- NiCu2Al [I-4m2]: PBEsol V/N 12 Å³/atom
- NaBa₃SbO₆ [R-3c], Vac(Na)⁰ defect, 44 atoms per supercell: r2SCAN average nearest-neighbor outward relaxation at the defect site 0.086 Å, maximum atomic displacement in the host lattice 0.092 Å
- Sn2Pt3SSe9 [P3m1], neutral Se vacancy (site 7 of 9), 45-atom cell: r2SCAN+D3(BJ) computed energy gap between occupied and unoccupied states 0.000 eV
- TaPd [P4/nmm], Y(Pd) defect, 1 of 16 replaced: PBEsol energy of substitution 2.3 eV